First-principles data

Calculations on a C atom (in C4H11N2Sb; bonded to 3 H and N; C-N 1.47 Å; one of 2 alike) of the adsorbed product of the step O-Sb(NMe2)2* + H → O-Sb(NMe2)(NMeCH2)* + H2 (earlier: Sb(NMe2)3 binds at O-H and loses NMe2 as HNMe2) on α-cristobalite SiO$_{2}$ (101) with silanol number α$_{OH}$ = 4.9 nm⁻² (single silanols) (surface concentration Γ = 0.61 nm⁻²) with r2SCAN ΔSCF on r2SCAN+rVV10 geometries (remark: its lab check passed, but had no case like this; the product may have lower forms; less sure, as electrons probably drifted into a level that the hole pulls down) yield a C 1s binding energy (referenced to the vacuum level of the adsorbate-free surface, calibrated to one measured line) of 291.22 eV.